[r2SCAN meta-GGA] Zr5Si3 in contact with CdSe(000-1): interface energy E_int = -0.69 J m⁻²
[r2SCAN meta-GGA] Re2P on c-BN(001): interface energy E_int = 4.78 J m⁻²
[r2SCAN meta-GGA] Nb6C5 on Si(110): interface energy E_int = 0.89 J m⁻²
[r2SCAN meta-GGA] Cu in contact with GaSb(110): interface energy E_int = 0.86 J m⁻²
[r2SCAN meta-GGA] Pd3P on AlGaN2(0001): interface energy E_int = 1.31 J m⁻²
[r2SCAN meta-GGA] HfGa2 on 6H-SiC(0001): interface energy E_int = 1.91 J m⁻²
[r2SCAN meta-GGA] ZrPd3 in contact with 4H-SiC(0001): interface energy E_int = 1.49 J m⁻²
[r2SCAN meta-GGA] BeCu in contact with Si(111): interface energy E_int = 0.79 J m⁻²